Simulation summary

[PBEsol with the coupling to phonons] MgGa₂ (space group Imma, #74): Sommerfeld coefficient γ = 4.75 mJ/(mol K²)
[PBEsol with the coupling to phonons] ZrAu2Cd (space group Fm-3m): Sommerfeld coefficient γ = 5.68 mJ/(mol K²)
[PBEsol with the coupling to phonons] LuPtAu (space group I4mm): Sommerfeld coefficient γ = 4.09 mJ/(mol K²)
[PBEsol with the coupling to phonons] ScMoC₂ (space group P6₃/mmc, #194): Sommerfeld coefficient γ = 19.85 mJ/(mol K²)
[PBEsol with the coupling to phonons] Nb₂ReOs (space group Fm3̄m, #225): Sommerfeld coefficient γ = 15.23 mJ/(mol K²)
[PBEsol with the coupling to phonons] TlPbSnTe₃ (space group P3m1, #156): Sommerfeld coefficient γ = 17.58 mJ/(mol K²)
[PBEsol with the coupling to phonons] Zr2MoPd (space group P4/mmm): Sommerfeld coefficient γ = 9.14 mJ/(mol K²)
[PBEsol with the coupling to phonons] La₄InAl₃ (space group Amm2, #38): Sommerfeld coefficient γ = 9.36 mJ/(mol K²)
[PBEsol with the coupling to phonons] Th2Cu (space group I4/mcm): Sommerfeld coefficient γ = 14.59 mJ/(mol K²)
[PBEsol with the coupling to phonons] Li₃Ga₄ (space group P4̄m2, #115): Sommerfeld coefficient γ = 4.13 mJ/(mol K²)
[PBEsol with the coupling to phonons] PdTl₂ (space group I4/mcm, #140): Sommerfeld coefficient γ = 4.61 mJ/(mol K²)
[PBEsol with the coupling to phonons] LaIr₂B₂ (space group I4/mmm, #139): Sommerfeld coefficient γ = 4.75 mJ/(mol K²)